r²SCAN gives Mn5C2 (C2/c) a spectral reflectance R(λ) at 450 nm of 48 %, a spectral reflectance R(λ) at 550 nm of 52 %, a spectral reflectance R(λ) at 633 nm of 53 % and a spectral reflectance R(λ) at 650 nm of 54 %.